Mg<sub>2</sub>Nb<sub>2</sub>O<sub>7</sub> (space group C2/m)
functional: GGA-PBEsol
crystal density: 3.893 g cm⁻³
mean NN distance: 1.887 Å
a-axis lattice constant: 6.565 Å
b lattice parameter: 8.734 Å
unit-cell edge length c: 5.264 Å
conventional-cell β: 101.7 degrees